ScP2S4I (P4/mmm), at 1.5 GPa by GGA-PBEsol -> volume 23.4 A^3/atom
ScNbGe2 (Pmn2_1) by PET-OMat-S (machine-learned potential) -> G_VRH 58.27 GPa, isotropic Young's modulus in the Voigt–Reuss–Hill (VRH) scheme 149.6 GPa
HgZnSSe (P3m1) by r²SCAN -> lowest zone-center optical phonon frequency (negative if imaginary) 34.55 cm⁻¹
K2S2O4ClF (Pm), -3% uniaxial strain along [100], other dimensions held by DFT-LDA -> strain energy 3.655 meV/atom, uniaxial stress σ (positive in tension) -2.425 GPa